Calculated properties

formula	symmetry	system	functional	remark	surface energy σ [J m-2]
Ni$_{7}$TaP$_{2}$	No. 139	(001) surface, nonmagnetic calculation	r2SCAN	-	1.6
In$_{2}$Se$_{2}$S	No. 109	(110) surface	r²SCAN+rVV10	perhaps lowered by a distortion	0.5
IrCo	No. 141	(111) surface	r2SCAN	-	2.5
Ga$_{4}$In$_{2}$O$_{9}$	No. 165	(10$\bar{1}$3) surface	r2SCAN	-	1.4
MnFeAs	P-62m	(10-11) surface	r2SCAN	-	0.9
CoPt8	I4/mmm	(411) surface	r2SCAN	-	1.9
Cu$_{2}$K$_{2}$Te$_{5}$	No. 63	(111) surface	r2SCAN	-	0.2
V$_{3}$Nb$_{4}$FeSe$_{20}$	No. 6	(20$\bar{3}$) surface	r²SCAN+rVV10	-	0.3
In$_{3}$AsSe$_{6}$	No. 2	(01$\bar{1}$) surface	r²SCAN+rVV10	perhaps lowered by a distortion	0.3
Zr5Hg3	I4/mcm	(112) surface	r2SCAN	-	1.6
TaAlO$_{4}$	No. 13	(010) surface	r2SCAN	-	1.2
ZrBi	Cmcm	(041) surface	r2SCAN	-	0.8
VBe$_{15}$O$_{16}$	No. 1	(1$\bar{1}$1) surface	r2SCAN	-	1.2
Y5ZrN6	C2/m	(131) surface	r2SCAN	-	1.2
Ba$_{2}$SiS$_{4}$	No. 11	(101) surface	r2SCAN	-	0.4
2H-WSe$_{2}$	-	(0001) surface	r²SCAN+rVV10	-	0.2
C15 Pd$_{2}$Ca	No. 227	(211) surface	r2SCAN	-	1.3
Be$_{2}$PtTa$_{2}$	No. 127	(301) surface	r2SCAN	-	3.2
In4As3P	Pmm2	(122) surface	r²SCAN+rVV10	-	0.7
WTi$_{3}$Bi$_{6}$O$_{18}$	No. 1	($\bar{1}$12) surface	r2SCAN	-	0.8
NiRu5Al6	Immm	(001) surface, no spin	r2SCAN	-	2.4
GaCo$_{10}$B$_{3}$	No. 225	(110) surface	r2SCAN	-	2.4
Ta2V3Si3	Ibam	(321) surface	r2SCAN	-	2.6
CaB2C6	Cmcm	(001) surface	r2SCAN	-	1.0